Within RPBE on r²SCAN+rVV10 geometries, a ferroelectric Pca2_1 Hf0.5Zr0.5O2(001) film sandwiched between B-terminated TiB2(0001) electrodes under short-circuit conditions (8 cation planes thick, ordered alloy, AlB2-type TiB2 strained to fit the film, abrupt single-domain model, polarization counted from cubic fluorite) (remark: the same calculation in r2SCAN+rVV10 missed its lab check; includes any change in the interface's bonding) is found to have a switching-induced shift of the electron injection barrier (P away from minus toward the electrode) of -0.98 eV.
a shorted capacitor of polar (Pca21) Hf0.5Zr0.5O2 (001) between Mo(110) electrodes (8 cation planes thick, ordered alloy, bcc Mo strained to fit the film, abrupt single-domain model, polarization counted from cubic fluorite, with 1/6 O removed for each outermost cation at its top interface, at the top electrode) was studied in r²SCAN+rVV10 (remark: this method missed its lab check; includes any change in the interface's bonding), where its switching-induced shift of the electron injection barrier (P away from minus toward the electrode) equals 0.01 eV and its effective screening length λ_eff equals 0.001 angstrom.